Within transition-state theory on r²SCAN+rVV10, the reaction [C6H5O]* + MoO2Cl2 → Cl* + [C6H5O]MoO2Cl at a full inhibitor layer of phenol (bound by phenol + OH* → C6H5O* + H2O; 4.1 per nm²) on a-SiO2 with a surface OH coverage of 4.1 per nm² (10 Pa gas pressure, 1.45 nm² cell) (remark: not checked against measurements; one patch of a glass that a learned potential made; the slab has a lower form; with estimated vibrations) is found to have a Arrhenius activation energy of the reaction from the adsorbed state (400 °C) of 2.09 eV, a log10 of the prefactor of the reaction from the adsorbed state in s⁻¹ (400 °C) of 12.4, a log10 of the rate constant of the reaction from the adsorbed state in s⁻¹ (400 °C) of -3.3, a log10 of the reverse rate constant in s⁻¹ (400 °C) of 4.8 and a log10 of the reaction probability per collision (400 °C) of -17.1.

The reaction O-[C8H11O2Si]* + HfCp(NMe2)3 → O-Hf(C5H5)(NMe2)2* + [C8H11O2Si]NMe2* (HfCp(NMe2)3 = (cyclopentadienyl)tris(dimethylamido)hafnium) at a full inhibitor layer of trimethoxy(phenyl)silane (bound by SiPh(OMe)3 + H* → SiC8H11O2* + CH4O; 2.5 per nm²), less one molecule per cell, on amorphous HfO2 with 6.7 OH per nm² (1.19 nm² cell, gas at 10 Pa) was studied in transition-state theory on HSE06-D3(BJ)//r²SCAN+rVV10 (remark: not checked against measurements; a spectator ligand has slipped on or left its metal; an unconfirmed saddle; one patch of a glass that a learned potential made; other bonds change too; the product can fall back, so it assumes a further step that takes 1 s; the reference layer relaxed to a lower form; with estimated vibrations), where its log10 of the net rate per site in s⁻¹, ignoring competing reactions (150 °C) equals -27.3, its log10 of the net rate per site in s⁻¹, ignoring competing reactions (250 °C) equals -25.4 and its log10 of the net rate per site in s⁻¹, ignoring competing reactions (350 °C) equals -24.2.

Within ωB97M-V//r²SCAN+rVV10, the reaction Hf(OtBu)4 → Hf(OtBu)3* + OtBu* (opening one of the surface's Si-N bonds; Hf(OtBu)4 = tetrakis(tert-butoxo)hafnium) on amorphous Si3N4 slab terminated by F (4.3 per nm²) and NH (4.3 per nm²) (1.16 nm² of surface per supercell) (remark: r2SCAN+rVV10 missed its lab check on barriers; a higher saddle may lie on the way; crowded by its periodic images; its edge-sharing tetrahedra may be unusually reactive; one patch of a glass that a learned potential made; the slab has a lower form) is found to have an activation barrier (from the adsorbed state) of 0.58 eV and a transition-state energy (relative to the separated reactants) of -0.83 eV.

Within transition-state theory on rev-vdW-DF2//r²SCAN+rVV10, (cyclopentadienyl)tris(dimethylamido)hafnium adsorbed on a full inhibitor layer of butyltrihydroxysilane (bound by Si(nBu)(OH)3 → SiC4H11O3* + ½ H2; 5.1 per nm²) on bare (0001) face of ruthenium (1.57 nm² of surface per supercell) (remark: not checked against measurements; with estimated vibrations) is found to have a log10 of the rate constant of molecular desorption in s⁻¹ (150 °C) of 12.8.

Within r²SCAN+rVV10, the reaction LaCp3 → C15H14La* + H* (by C-H scission; LaCp3 = tris(cyclopentadienyl)lanthanum) at a full inhibitor layer of aniline (bound by aniline → C6H6N* + ½ H2; 2.7 per nm²), less one molecule per cell, on bare W(110) (1.48 nm² cell) is found to have a Bader charge of the reacting W atom at the transition state of 0.26 e, a Bader charge of the reacting C atom at the transition state of -0.52 e and a Bader charge of the reacting H atom at the transition state of -0.21 e.

Within optB88-vdW//r²SCAN+rVV10, a full inhibitor layer of iodoethane (bound by EtI → C2H5* + I*) on clean TiN(100) surface (supercell area 1.78 nm², surface density 1.7 molecules per nm²) (remark: r2SCAN+rVV10 missed its lab check on layers' densities and losses; its electronic state is in doubt) is found to have a mean reaction energy per molecule of -1.90 eV.

Within transition-state theory on rev-vdW-DF2//r²SCAN+rVV10 (no better than guessing on published processes), the initial uptake of tris(methylcyclopentadienyl)yttrium with no inhibitor on bare W(110) versus amorphous HfO2 with 6.7 OH per nm² (precursor at 10 Pa) (remark: this method missed its lab check on sticking probabilities; first steps on ideal surfaces, not a film's selectivity; one patch of a glass that a learned potential made; this approach missed its lab check on selectivity; uptake on W(110) may be too high) is found to have a log10 of the uptake rate on W(110) over that on HfO2 (150 °C) of 0.0, a log10 of the uptake rate on W(110) over that on HfO2 (250 °C) of 0.0 and a log10 of the uptake rate on W(110) over that on HfO2 (350 °C) of 0.4.

Within RPBE//r²SCAN+rVV10, the reaction C3H9OSi* + H2O → C3H10OSi + OH* at a full inhibitor layer of (dimethylamino)trimethylsilane (bound by SiMe3(NMe2) + H* → SiC3H9* + C2H7N; 2.5 per nm²) on disordered RuO2 layer on Ru(0001), with 3.8 OH per nm² (a model of ruthenium's native oxide) (1.57 nm² cell) (remark: r2SCAN+rVV10 missed its lab check on layers' densities and losses; a structure isn't fully relaxed; its electronic state is in doubt; one patch of a glass that a learned potential made) is found to have a reaction energy (from the separated reactants to the adsorbed products) of 0.83 eV and a desorption energy of the gaseous product of -1.49 eV.

Within rev-vdW-DF2//r²SCAN+rVV10, the reaction [C6H6N]* + RuCpEt(CO)2 → Et* + [C6H6N]Ru(C5H5)(CO)2 (RuCpEt(CO)2 = dicarbonyl(cyclopentadienyl)(ethyl)ruthenium) at a full inhibitor layer of aniline (bound by aniline → C6H6N* + ½ H2; 5.4 per nm²) on bare (111) face of copper (1.48 nm² of surface per supercell) (remark: not checked against measurements; a surface atom is drawn up, over an unknown barrier; an inhibitor lifts off the surface, over an unknown barrier; from a constrained structure, not a true saddle) is found to have a transition-state energy (relative to the separated reactants) of 2.86 eV and an activation barrier (from the adsorbed state) of 3.29 eV.

The reaction [C6H6N]* + Ru(tmm)(CO)3 → [C6H6N]Ru(tmm)(CO)2* + CO (Ru(tmm)(CO)3 = tricarbonyl(trimethylenemethane)ruthenium) at a full inhibitor layer of aniline (bound by aniline + OH* → C6H6N* + H2O; 2.7 per nm²), less one molecule per cell, on amorphous MoO3 with 4.1 OH per nm² (a model of molybdenum's native oxide) (1.46 nm² cell) was studied in HSE06-D3(BJ)//r²SCAN+rVV10 (remark: not checked against measurements; a structure isn't fully relaxed; from a constrained structure, not a true saddle; one patch of a glass that a learned potential made), where its transition-state energy (relative to the separated reactants) equals 1.18 eV and its activation barrier (from the adsorbed state) equals 2.27 eV.

Within transition-state theory on rev-vdW-DF2//r²SCAN+rVV10, the reaction O-H* + Ru(EtCp)2 → O-Ru(EtCp)* + EtCpH (Ru(EtCp)2 = bis(ethylcyclopentadienyl)ruthenium) at a full inhibitor layer of butanethiol (bound by BuSH + OH* → C4H9S* + H2O; 5.5 per nm²), less one molecule per cell, on (0001)-oriented wurtzite ZnO with a hydroxyl-terminated surface carrying 5.6 bridged OH groups/nm² (10 Pa gas pressure, 1.44 nm² cell) (remark: not checked against measurements; from a constrained structure, not a true saddle; the final products' energy is unknown; the polar slab has an unscreened field; with estimated vibrations) is found to have a log10 of the net rate per site in s⁻¹, ignoring competing reactions (150 °C) of -52.6, a log10 of the net rate per site in s⁻¹, ignoring competing reactions (250 °C) of -42.8 and a log10 of the net rate per site in s⁻¹, ignoring competing reactions (350 °C) of -36.2.

Within r²SCAN+rVV10, the reaction Ru(acac)(CO)2* + H2 → RuH(CO)2* + Hacac on amorphous Ta2O5 with 4.7 OH per nm², carrying the product of O-H* + Ru(acac)2(CO)2 → O-Ru(acac)(CO)2* + Hacac (1.27 nm² cell) (remark: one patch of a glass that a learned potential made; the precursor's own reaction is doubtful; the reference surface relaxed to a lower form; the slab has a lower form) is found to have a length of the new Ru-H bond in the product of 1.55 Å.

Within HSE06-D3(BJ)//r²SCAN+rVV10, the reaction Ge-H* + SiHCl3 → Ge-Cl* + SiH2Cl2 on Ge(100)-(2×1), with one H on each dimer atom (1.28 nm² cell) (remark: not checked against measurements) is found to have a reaction energy (from the separated reactants to the adsorbed products) of -0.27 eV, a reaction energy (from the separated reactants to the separated products) of 0.10 eV and a desorption energy of the gaseous product of 0.36 eV.

Within transition-state theory on optB88-vdW//r²SCAN+rVV10, tricarbonyl(trimethylenemethane)ruthenium adsorbed on Si(100)-(2×1), with one OH and one H on each dimer, and every OH on the same side of the row (1.18 nm² cell) (remark: not checked against measurements) is found to have a Arrhenius activation energy of molecular desorption (250 °C) of 0.57 eV, a log10 of the rate constant of molecular desorption in s⁻¹ (150 °C) of 10.6, a log10 of the rate constant of molecular desorption in s⁻¹ (250 °C) of 11.9 and a log10 of the rate constant of molecular desorption in s⁻¹ (350 °C) of 12.7.

Within r²SCAN+rVV10, the reaction GeCl4 → GeCl3* + Cl* (opening one of the surface's Si-Ge bonds) on 2×1 reconstruction of the Si0.5Ge0.5 (100) surface terminated with one chlorine per dimerized atom (1.22 nm² of surface per supercell) (remark: one random arrangement of the alloy) is found to have a Ge-Ge distance at the transition state (a bond that the reaction forms) of 3.16 Å, a Cl-Si distance at the transition state (a bond that the reaction forms) of 2.40 Å, a Ge-Cl distance at the transition state (a bond that the reaction breaks) of 2.30 Å, a Ge-Si distance at the transition state (a bond that the reaction breaks) of 3.32 Å, a lower bound on the transition state's imaginary frequency of 145 cm-1 and a zero-point correction to the transition-state energy (relative to the separated reactants) of -0.01 eV.

Within r²SCAN+rVV10, the reaction O-H* + HfCp(NMe2)3 → O-Hf(C5H5)(NMe2)2* + HNMe2 (HfCp(NMe2)3 = (cyclopentadienyl)tris(dimethylamido)hafnium) on hexagonal-phase La2O3(0001) hydroxylated to 10.0 OH groups/nm² (1.20 nm² of surface per supercell) (remark: this method missed its lab check on barriers; includes a rearrangement of the surface; the slab has a lower form; the surface has many forms, and lower ones may exist) is found to have an activation barrier (from the adsorbed state) of 0.29 eV.

Within optB88-vdW//r²SCAN+rVV10, HfCl4 adsorbed on GaN(0001) with every outermost Ga atom capped, 75% by OH and 25% by H2O (1.05 nm² of surface per supercell) (remark: not checked against measurements; includes a surface proton's move; the polar slab has an unscreened field; the slab has a lower form) is found to have a molecular adsorption energy (negative if bound) of -1.92 eV.

Within transition-state theory on r²SCAN+rVV10, the reaction [C4H9O3P]H* + Hf(NMe2)4 → [C4H9O3P]Hf(NMe2)3* + HNMe2 (Hf(NMe2)4 = tetrakis(dimethylamido)hafnium) at a full inhibitor layer of butylphosphonic acid (bound by BuPO3H2 → PC4H10O3* + ½ H2; 4.8 per nm²), less one molecule per cell, on bare Pt(111) (1.67 nm² cell, gas at 10 Pa) (remark: not checked against measurements; an upper limit; the reference layer relaxed to a lower form; with estimated vibrations) is found to have a Arrhenius activation energy of desorption of the gaseous product (250 °C) of 1.25 eV, a log10 of the prefactor of desorption of the gaseous product in s⁻¹ (250 °C) of 17.5, a log10 of the rate constant of desorption of the gaseous product in s⁻¹ (250 °C) of 5.4 and a log10 of the reaction probability per collision (250 °C) of 0.0.

The reaction MoCl5 → MoCl4* + Cl* at a full inhibitor layer of butanethiol (bound by BuSH → C4H9S* + H*; 3.6 per nm²) on bare CoSi2(111), ending in a Si-Co-Si trilayer (1.10 nm² cell) was studied in rev-vdW-DF2//r²SCAN+rVV10 (remark: not checked against measurements; a product has no bond to the surface, and might desorb), where its reaction energy (from the separated reactants to the adsorbed products) equals -1.31 eV.

The reaction O-H* + RuCp2 → O-Ru(C5H5)* + CpH (RuCp2 = bis(cyclopentadienyl)ruthenium) on 4H-SiC(0001), with one OH on each top Si atom (0.98 nm² cell, gas at 10 Pa) was studied in transition-state theory on optB88-vdW//r²SCAN+rVV10 (remark: not checked against measurements; on the hexagonally stacked one of this polytype's two terraces), where its Arrhenius activation energy of desorption of the gaseous product (250 °C) equals 0.36 eV and its log10 of the rate constant of desorption of the gaseous product in s⁻¹ (250 °C) equals 12.1.